DFT results

Formula  Symmetry  Theory  Formation energy [eV/atom]
Ca4YAsS4  Immm  r²SCAN+rVV10  -2.29